{"compound": "Ca2Pt3CuGa4", "space_group": "P-4m2", "method": "r²SCAN+D3(BJ)", "N(E) within ~0.4 eV of EF [states/eV per atom]": 0.456}
{"compound": "Cu3SbS4", "space_group": "Pmn21", "system": "Bi substituting for Cu (site 1 of 2), 1 in 12", "method": "DFT (LDA)", "N(E) within ~0.4 eV of EF [states/eV per atom]": 0.279}
{"compound": "Ag2Au2Sn", "space_group": "Cm", "method": "DFT-PBEsol", "N(E) within ~0.4 eV of EF [states/eV per atom]": 0.286, "Hill-averaged shear modulus GH [GPa]": 24.55, "modulus of elasticity (Hill average) [GPa]": 68.98, "alloy formation enthalpy from the I4/m parent compounds Ag4Sn and Au4Sn [meV per atom]": -36.38, "VRH Poisson's ratio": 0.405, "longitudinal wave speed cL in a polycrystal [km s⁻¹]": 3.372}
{"compound": "Mg7In2Ga2", "space_group": "C2/m", "system": "lead incorporated on the indium sublattice, on 1 of 6 sublattice sites", "method": "rev-vdW-DF2", "N(E) within ~0.4 eV of EF [states/eV per atom]": 0.365}
{"compound": "Sr3GaO", "space_group": "Pm-3m", "method": "DFT-r2SCAN", "N(E) within ~0.4 eV of EF [states/eV per atom]": 0.663, "Hill-averaged shear modulus GH [GPa]": 22.86, "modulus of elasticity (Hill average) [GPa]": 58.42, "second-order elastic constant C11 [GPa]": 60.94, "second-order elastic constant C12 [GPa]": 35.26, "second-order elastic constant C44 [GPa]": 33.62}
{"compound": "Ti6CuZn", "space_group": "P4/mmm", "system": "Pd substituting for Cu, 1 in 4", "method": "r²SCAN+SOC", "N(E) within ~0.4 eV of EF [states/eV per atom]": 1.275}
{"compound": "Nb4O5", "space_group": "P42/nmc", "system": "F substituting for O (site 1 of 2), 1 in 20", "method": "DFT-r2SCAN", "N(E) within ~0.4 eV of EF [states/eV per atom]": 0.254}
{"compound": "Y3N2", "space_group": "R-3m", "method": "DFT (LDA)", "N(E) within ~0.4 eV of EF [states/eV per atom]": 0.612}
{"compound": "In5AlN4As2", "space_group": "P3m1", "method": "DFT-PBEsol", "N(E) within ~0.4 eV of EF [states/eV per atom]": 0.188}
{"compound": "Mn6IrCo", "space_group": "P-6m2", "method": "DFT-HSE06", "N(E) within ~0.4 eV of EF [states/eV per atom]": 0.767}
{"compound": "VSn4S5Se5", "space_group": "P3m1", "system": "neutral lithium in an interstitial position, 45-atom simulation cell", "method": "rVV10", "N(E) within ~0.4 eV of EF [states/eV per atom]": 0.325, "spin polarisation near the Fermi level [%]": 46.79}
{"compound": "Ca2ZnNSb", "space_group": "P4/mmm", "method": "TM", "N(E) within ~0.4 eV of EF [states/eV per atom]": 0.114}
{"compound": "HfZrCo2Ni2In2", "space_group": "P-4m2", "method": "r²SCAN+rVV10", "N(E) within ~0.4 eV of EF [states/eV per atom]": 0.287, "spin polarisation near the Fermi level [%]": 34.87, "largest atomic spin magnetic moment [μ_B]": 1.582}
{"compound": "Ga4P2NSb", "space_group": "Cm", "method": "DFT-PBEsol", "N(E) within ~0.4 eV of EF [states/eV per atom]": 0.137}
{"compound": "α-FeMoO4", "method": "DFT (LDA)", "N(E) within ~0.4 eV of EF [states/eV per atom]": 0.402, "spin polarisation near the Fermi level [%]": -99.47, "largest atomic spin magnetic moment [μ_B]": 3.527}
{"compound": "YPdGe2", "space_group": "C2/m", "method": "vdW-DF3-opt1", "N(E) within ~0.4 eV of EF [states/eV per atom]": 0.355}